Simulation summary

| Crystal | Symmetry | Case | Functional | Surface energy σ [J m-2] |
|---|---|---|---|---|
| NiZrP2 | P4/nmm | (100) slab, 7.2 Å thick film | PET-OMat-S (machine-learned potential) | 1.51 |